Calculated properties

Mg2Ge2As3P (C2, No. 5) by PBE+D3(BJ) (remark: doubtful: it includes the strain energy of another functional's geometry) → formation energy referenced to the I-42d phases of MgGeP2 and MgGeAs2 1.794 meV atom⁻¹
CoCu (C2/m, No. 12) by PET-OMat-S (machine-learned potential) → compression modulus 170 GPa
AlInP2 (P-4m2, No. 115) by CHGNet 0.3.0 (machine-learned potential) → compression modulus 59 GPa
reidite (ZrSiO4), (001) surface, t_film = 10.5 Å by HSE06@PBE → IP 8.7 eV
NbAs (I41md, No. 109), molybdenum incorporated on the niobium sublattice (Mo(Nb)), dopant: Mo, 5.56% by DFT-PBEsol → theoretical highest occupied to lowest unoccupied eigenvalue gap 0.000 eV
ScInN2(11-20) (P3m1, No. 156), t_film = 7.1 Å by DFT-PBE → surface formation energy 1.4 J/m²
HfZrTi2O8 (P2, No. 3) by DFT-PBE → static relative permittivity 37
SnSiC2 (P3m1, No. 156), lead incorporated on the tin sublattice (Pb(Sn)) (site 2 of 3), 1 in every 9 substituted by DFT-PBE → theoretical max. energy gap near E_F 1.206 eV, theoretical highest occupied to lowest unoccupied eigenvalue gap 1.206 eV